First-principles data

Formula, Symmetry, System, Theory, Remark, Result, experimental value
B2 InLa, -, -, r²SCAN, -, density of states within about 0.2 eV of the Fermi level 0.462 states/eV per atom; mean Fermi velocity 4.194 10⁵ m/s; shear modulus (Hill average) 22.35 GPa; Young's modulus (Hill average) 58.49 GPa; elastic constant C11 63.17 GPa; elastic constant C12 44.88 GPa, -
AsCl3Sr3, Pm-3m, -, r²SCAN, -, lattice constant a 6.090 Å; density 3.265 g/cm³; mean distance to the nearest neighbour 3.045 Å, -
AgAuCs2Te2, Amm2, -, HSE12s, -, volume 37.6 Å³/atom, -
SSe2SnTeZn3, Cm, -, HSE, without LO-TO splitting, highest zone-center phonon 287 cm-1, -
ordered Mg0.25Zn0.75O, P-43m, under an applied pressure of 2 GPa, PET-MAD-S 1.6+D3(BJ) (machine-learned potential), -, mean lattice thermal conductivity at 300 K 37.57 W/(m K); mean lattice thermal conductivity at 300 K with a single isotope of each element 41.48 W/(m K), -
Bi5SbWO12, P1, -, r²SCAN, -, theoretical smallest direct gap 2.729 eV, -
half-Heusler TiPtGe, F-43m, +3% biaxial strain in the (110) plane, optB86b-vdW, -, "energy relative to the unstrained cell 23.55 meV/atom; mean in-plane stress, positive in tension 6.777 GPa", -
Al2CO, R-3m, +0.75% biaxial strain in the (10-10) plane, r²SCAN, -, volume 10.0 Å³/atom, -
GeSi2Y2, Immm, -, HSE, -, theoretical band gap 0.00 eV, -
CaSc2Se4, I422, on the lattice of CaAl2Se4, HLE17, -, theoretical smallest direct gap 1.310 eV, -
InPd3, Pm-3m, ε_biax = -1.5% in the (111) plane, r²SCAN, -, volume 15.7 Å³/atom, -
CaCu3Si, I4mm, in the unit cell of CaPt3Si, GGA-PBEsol, -, "resistivity times mean free path, ρλ (along c) 10.38 10⁻¹⁶ Ω m²", -
Ba4Hf3O10, I4/mmm, at 8 GPa, HSE, -, theoretical smallest direct gap 5.316 eV, -
zinc-blende CdTe, F-43m, -1% biaxial strain in the (110) plane, bond-order (force field), -, "energy relative to the unstrained cell 1.378 meV/atom; mean in-plane stress, positive in tension -0.648 GPa", -
cubic indium mononitride, -, under an applied pressure of 7.5 GPa, HSE, -, theoretical smallest direct gap 0.711 eV, "InN (zincblende, F-43m) at ambient pressure: band gap = 0.61 eV (direct)"
SrCaCd2Sn2, P3m1, -, r²SCAN, -, volume 27.9 Å³/atom, -